Computed values

Formula  Symmetry  Theory  V/N [Å^3/atom]
PdAl2  Fm-3m  rSCAN  17.1